| Formula | Symmetry | Case | Functional | Calculated lowest direct band-gap energy E_dir [eV] |
|---|---|---|---|---|
| Ag2ZnSnS4 | I-4, tetragonal | at 4 GPa | r²SCAN+rVV10 | 1.045 |